At the an independent-particle absorption spectrum (r2SCAN, shifted to HSE06's gap) level, ZnGa4Se5 [P-3m1] shows a theoretical blueshift of the optical absorption onset from the electronic band gap of 0.19 eV, a birefringence (λ = 589 nm) of 0.015 and an index of refraction n for 589 nm light of 2.89.
At the r2SCAN+rVV10 level, CsAg₄InSnAs₄Se₁₂ [I-4, tetragonal] shows a net magnetization of 0.00 μB/atom.